| Compound | Space group | Method | Density of states within about 0.2 eV of the Fermi level [states/eV per atom] |
|---|---|---|---|
| ScTiCu4GeAl | P4/mmm | HISS | 0.276 |